At the r2SCAN level, Y3Zn9Al2 [C2/m] shows a unit cell dimension a of 13.30 Å, a unit cell dimension b of 9.308 Å and a cell length c of 4.226 Å. At the DD-PBE0 level, a neutral Te monovacancy in TeBr4 [P-1] (periodic cell with 30 atoms) shows a computed largest eigenvalue gap in the neighborhood of the Fermi level of 2.660 eV and a computed HOMO-LUMO gap of 2.660 eV. At the PBEsol level, Ta6Zn7 [R-3m] shows a cell volume per atom of 15.0 A^3/atom. At the SevenNet-l3i5 (machine-learned potential) level, the (110) surface of TiVAl2 [P4/mmm] (5.8 Å film) shows a surface energy per unit area of 1.75 J/m2. At the HISS level, a neutral Ni-on-Al antisite (next to 6 Al, 4 Co, 2 Ni and 2 Ru) in Ru2Co3NiAl6 [Pmmm] (24-atom cell) shows an electronic density of states near the Fermi level (within about 0.4 eV) of 0.237 states/eV per atom, a DOS spin polarization near E_F of -8.41 %, a total spin moment per cell of 7.777 μ_B and a largest local magnetic moment (spin contribution) of 1.567 μ_B. At the r2SCAN level, the (311) surface of Pd3Cu [Pm-3m] (11.5 Å film) (remark: doubtful) shows an electronic density of states near the Fermi level (within about 0.2 eV) of 1.042 states/eV per atom. At the r2SCAN level, In7AlAs5Sb3 [Pm] shows a computed HOMO-LUMO gap of 0.000 eV. According to r2SCAN, a neutral Zn monovacancy (next to 4 S) in Cd4Zn2S5Te [P3m1] (36 atoms per supercell, pure elements as reference) has a defect formation energy of 3.97 eV. According to HSE06, Bi substituting for Te in SrYCuSeTe2 [Cmcm] (1 in 12) (remark: doubtful: the run may have ended in a false, metastable or unconverged electronic or spin state) has a computed largest eigenvalue gap in the neighborhood of the Fermi level of 0.777 eV and a computed HOMO-LUMO gap of 0.000 eV. At the PET-OMat-S (machine-learned potential) level, the Nb3CrAl2C2(11-20) surface [P3m1] (6.1 Å thin film) shows a surface energy per unit area of 2.40 J/m2. According to HSE12s, CrZn4 [I4/m] has a computed bandgap energy of 0.00 eV. According to AM05, Ni at the Mn position in MnAu4Ag [P4/mmm] (substituted fraction x = 1/4) (remark: not the ground state) has an electronic density of states near the Fermi level (within about 0.4 eV) of 0.392 states/eV per atom, a DOS spin polarization near E_F of -25.35 %, a total spin moment per cell of 13.03 μ_B and a largest local magnetic moment (spin contribution) of 4.003 μ_B. According to HSEsol, the Ta4CoP(101) surface [P4/mcc] (3.8 Å thin film) has an electronic density of states near the Fermi level (within about 0.2 eV) of 0.582 states/eV per atom. At the PBEsol level, the TiNi4Al5(110) surface [P4/mmm] (4.0 Å thin film) shows a WF of 4.62 eV. According to r2SCAN, Cs at the Ba position in Ba2CaS3 [P-3m1] (substituted fraction x = 1/8) has a unit cell dimension a of 4.382 Å, a cell length c of 10.85 Å, a mean dopant–neighbour distance over the 6 closest atoms of 3.339 Å and a change in average atomic volume of 1.636 %. According to optB88-vdW, Ca4MgTe3S2 [Imm2] (remark: doubtful: the cell and its end members may not have kept one structure) has an energy relative to the composition-weighted average of Ca4MgS5 and Ca4MgTe5 in their Immm forms of 59.66 meV/atom. At the r2SCAN0 level, Nb at the W position (next to 6 Se) in W3MoSe3Te5 [P3m1] (substituted fraction x = 1/9) shows a computed largest eigenvalue gap in the neighborhood of the Fermi level of 0.281 eV and a computed HOMO-LUMO gap of 0.000 eV. At the PET-OMAD-S (machine-learned potential) level, LaIr [P6_3/mmc] shows a ΔE_f of -0.62 eV per atom. At the r2SCAN level, Ti4Ta3NbC8 [P-1] shows an electronic density of states near the Fermi level (within about 0.4 eV) of 0.290 states/eV per atom. At the MS0 level, Cs3RbTeSSe4 [Cm] shows a cell volume per atom of 39.8 A^3/atom. At the rev-vdW-DF2 level, SnMoSe3Te [Pm] shows a ΔE_f of -0.20 eV per atom. According to HSE06, a neutral H monovacancy in RbH [Pm-3m] (rubidium-rich, 32 atoms/cell) (remark: doubtful: it includes the strain energy of another functional's geometry) has a defect formation energy of 0.80 eV. According to MACE-MPA-0 (machine-learned potential), a neutral Zn antisite on the Y site in YPt2Zn [P4/mmm] (32 atoms per supercell, pure elements as reference) has a defect formation energy of 1.91 eV. At the r2SCAN+rVV10 level, As at the O position (site 1 of 7) in LiCrP2O7 [P2_1] (substituted fraction x = 1/28) shows a total spin moment per cell of 11 μ_B and a largest local magnetic moment (spin contribution) of 2.603 μ_B. According to r2SCAN, Zn at the Pd position (11-fold site) in Pd2P [P31m] (substituted fraction x = 1/18) (remark: doubtful: this method may have relaxed the cell to another structure than the given one) has an energy of substitution of 0.77 eV. Experimentally, CuSbS2 (phase not stated) has a band gap of 1.55 eV (300 K, indirect, optical absorption). At the TASK level, CuSbS2 [P-1] shows a computed largest eigenvalue gap in the neighborhood of the Fermi level of 1.517 eV and a computed HOMO-LUMO gap of 1.517 eV. According to r2SCAN+rVV10, a neutral K monovacancy in K2AgCoH6 [P-3m1] (30 atoms per supercell, pure elements as reference) (remark: doubtful: it includes the strain energy of another functional's geometry) has a defect formation energy of 3.21 eV. According to PBEsol, GaAl5P4As2 [P3m1] has a G_VRH of 44.50 GPa, a VRH-averaged elastic modulus E of 113.0 GPa, a C11 of 149.9 GPa and a C12 of 52.53 GPa. According to AM05, the (110) surface of Ti2TaZn [P4/mmm] (9.1 Å film) (remark: doubtful: the cells may differ in a second way, such as a distortion that only some of them made, so their differences needn't come from the stated change) has a WF of 3.76 eV. At the PBEsol level, Fe11RuSi2 [R3m] (two widely spaced dopants) shows an electronic density of states near the Fermi level (within about 0.4 eV) of 0.884 states/eV per atom, a DOS spin polarization near E_F of 25.03 %, a total spin moment per cell of 45.51 μ_B, a largest local magnetic moment (spin contribution) of 2.430 μ_B and a pair association energy (negative favors association) of -0.530 eV. At the HSEsol level, the CaAuBiSe3(010) surface [P2_1/m] (8.1 Å thin film) shows a computed bandgap energy of 1.78 eV. According to PBEsol, the (001) surface of AgCu [P21/m] (6.0 Å film) (remark: doubtful) has a WF of 4.52 eV.